According to r2SCAN, Ti3GeSi2 (space group #62) has a ΔEf of -0.73 eV per atom.